Simulation summary

Calculations on the intermetallic Ni8Cu3(100) surface [C2/m] (3.8 Å film) with DFT (PBEsol) yield a surface formation energy of 2.6 J/m^2.

With hybrid DFT (HSE06), we obtain for the intermetallic Au5Cu2(110) surface [C2/c] (8.9 Å film) (remark: doubtful: it includes the strain energy of another functional's geometry) a surface formation energy of 1.0 J/m^2.

Calculations on the intermetallic La4AgIn(110) surface [P4/mmm] (11.1 Å film) with r²SCAN+D3(BJ)-ATM yield a surface formation energy of 0.8 J/m^2.

Calculations on the intermetallic Sc4FeCo3(100) surface [I4/mmm] (4.3 Å film) with r²SCAN+rVV10 (remark: doubtful: it includes the strain energy of another functional's geometry) yield a surface formation energy of 1.7 J/m^2.

Calculations on the (11-20) face of ruthenium iridium silicide (RuIr2Si2) [P-3m1] (11.9 Å film) with r²SCAN+SOC (remark: doubtful: it includes the strain energy of another functional's geometry) yield a surface formation energy of 2.3 J/m^2.

Calculations on the pyrite-type rhodium dioxide(111) surface (8.3 Å film) with SevenNet-l3i5 (machine-learned potential) yield a surface formation energy of 1.3 J/m^2.

Calculations on the rutile tin dioxide(101) surface (5.3 Å film) with SevenNet-0+D3(BJ) (machine-learned potential) yield a surface formation energy of 1.5 J/m^2.

Calculations on the (100) surface of SrMg2PtIn [I4mm] (6.6 Å film) with hybrid DFT (HSE06) (remark: doubtful: it includes the strain energy of another functional's geometry) yield a surface formation energy of 0.8 J/m^2.

With DFT (PBEsol), we obtain for the intermetallic Zr5Fe4Rh(110) surface [P4/mmm] (4.5 Å film) a surface formation energy of 1.9 J/m^2.

With r²SCAN+D3(BJ)-ATM, we obtain for the intermetallic Au4Ag5In(100) surface [C2/m] (21.7 Å film) a surface formation energy of 1.3 J/m^2.

Calculations on the (11-20) face of magnesium lead tin selenide (MgPbSnSe3) [P3m1] (8.3 Å film) with PET-OMAD-S (machine-learned potential) yield a surface formation energy of 0.4 J/m^2.

With DFT (r2SCAN), we obtain for the intermetallic CaSn2Bi2(0001) surface [R-3m] (8.9 Å film) a surface formation energy of 0.2 J/m^2.

Calculations on the (0001) face of cesium molybdenum telluride (CsMo3Te3) [P63/m] (11.4 Å film) with MS-PBEl (remark: doubtful: it includes the strain energy of another functional's geometry) yield a surface formation energy of 0.6 J/m^2.

Calculations on the sodium peroxide(11-20) surface [P63/mmc] (3.7 Å film) with HISS (remark: doubtful: it includes the strain energy of another functional's geometry) yield a surface formation energy of 0.6 J/m^2.

With DFT (r2SCAN), we obtain for the U2SbN2(101) surface [I4/mmm] (7.3 Å film) (remark: doubtful: it includes the strain energy of another functional's geometry) a surface formation energy of 1.2 J/m^2.

With DFT (r2SCAN), we obtain for the intermetallic Pd3In(311) surface [Pm-3m] (6.0 Å film) a surface formation energy of 1.5 J/m^2.